PET-OMAD-S (machine-learned potential) predicts that InAl2P3 (indium aluminum phosphide) (Imm2) has a formation enthalpy of -0.44 eV atom⁻¹. GGA-PBEsol gives the (11-20) surface of GaAl2N3 (P3m1) (6.2 Å film) a nearest-neighbor distance averaged over all atoms of 1.836 Å, a slab thickness d between the centres of the outermost atoms of 4.842 Å and a smallest interatomic separation of 1.785 Å. GGA-PBE predicts that intermetallic Sc2PtZn (Fm-3m) has a N(E) within ~0.2 eV of EF of 0.555 states/eV per atom and a mean magnitude of the group velocity on the Fermi surface of 4.453 10⁵ m/s. HSE06+D3(BJ) gives a neutral vacant Al site (next to 1 As and 3 P) in Al2PAs (R3m) (28-atom host supercell) a theoretical largest energy gap near the Fermi level of 1.360 eV, a theoretical E_gap (HOMO-LUMO) of 0.301 eV and a highest spin magnetic moment among all atomic sites of 0.271 μB.